Computed values

optB88-vdW predicts that hexagonal InAuO2 [P63/mmc] has an energy of formation of -1.13 eV/atom. DFT (r2SCAN) gives La5As4Sb [Immm] an energy of formation of -1.78 eV/atom. r²SCAN+SOC gives tetragonal Hf5Se4 [I4/m] (remark: doubtful: it includes the strain energy of another functional's geometry) an energy of formation of -1.06 eV/atom. r²SCAN+D3(BJ) gives monoclinic C8H6S2 [P21/c] an energy of formation of 0.01 eV/atom. DFT (r2SCAN) gives Mo4Co2NiPt [Pmm2] an energy of formation of 0.02 eV/atom. DFT (r2SCAN) predicts that trigonal CdCa2O3 [P-3m1] has an energy of formation of -2.60 eV/atom. hybrid DFT (HSE06) predicts that monoclinic CoAl7MoRu2 [Cm] has an energy of formation of -0.54 eV/atom. SevenNet-0 (machine-learned potential) predicts that orthorhombic La4SiSbS2 [Imma] has an energy of formation of -1.55 eV/atom. BEEF-vdW predicts that tetragonal InPd4Mn3 [I4/mmm] (remark: not the ground state; doubtful: it relaxed to a cell whose proportions differ from the given one's by over 8%) has an energy of formation of -0.32 eV/atom. DFT (r2SCAN) predicts that rhombohedral V2Ti2C3N [R-3m] has an energy of formation of -1.06 eV/atom. DFT (PBEsol) predicts that tetragonal TlAgNaPO4 [I-4] has an energy of formation of -1.61 eV/atom. PET-OMat-S (machine-learned potential) predicts that monoclinic Co5RuMoW [C2] has an energy of formation of -0.06 eV/atom. PET-OMat-S (machine-learned potential) gives hexagonal Co6BGa2 [P-62m] an energy of formation of -0.13 eV/atom. vdW-DF-cx predicts that RhPdNi2Ge2 [P4mm] (remark: doubtful: it includes the strain energy of another functional's geometry) has an energy of formation of -0.42 eV/atom. DFT (r2SCAN) predicts that cubic GaAl3Ru4Mn4Nb4 [P-43m] has an energy of formation of -0.37 eV/atom. TPSS predicts that hexagonal TiHfSb [P-62m] (remark: doubtful: it includes the strain energy of another functional's geometry) has an energy of formation of -0.52 eV/atom. DFT (PBEsol) predicts that rhombohedral AgCo3Ru [R3m] has an energy of formation of 0.29 eV/atom. DFT (PBEsol) predicts that tetragonal Hg2CdMgTe4 [I-4m2] has an energy of formation of -0.28 eV/atom. r²SCAN+rVV10 gives GeIn4STe6 [P-3m1] an energy of formation of -0.33 eV/atom. DFT (PBEsol) gives orthorhombic SnWS4 [Pmmn] (remark: doubtful: it includes the strain energy of another functional's geometry) an energy of formation of -0.37 eV/atom. DFT (PBEsol) predicts that CaLa2Nb2O9 [I4/mmm] has an energy of formation of -3.16 eV/atom. PET-OMat-S (machine-learned potential) predicts that triclinic WCrZr10 [P-1] has an energy of formation of 0.09 eV/atom. DFT (PBEsol) predicts that orthorhombic NiW3MoSi7 [Pmm2] has an energy of formation of 0.07 eV/atom. PET-OMat-S (machine-learned potential) predicts that orthorhombic Zn2Fe5Si [Cmmm] (remark: not the ground state) has an energy of formation of -0.12 eV/atom.